DFT results

Crystal; System; Functional; Remark; Reaction energy for filling the oxygen vacancy with ½F2 (charge state 0 → +1, Fermi level at the CBM, negative if favorable) [eV]; Reaction energy for filling the oxygen vacancy with ½F2 (charge state +2 → +1, Fermi level at the CBM, negative if favorable) [eV]
F_O defect in amorphous InGaZnO4; first shell of the O site before the defect is introduced: Ga at 1.86 Å, Zn at 1.97 Å, In at 2.21 Å; HISS; "a learned potential made the glass; not checked against measurements; one site in one model"; -4.61; -5.36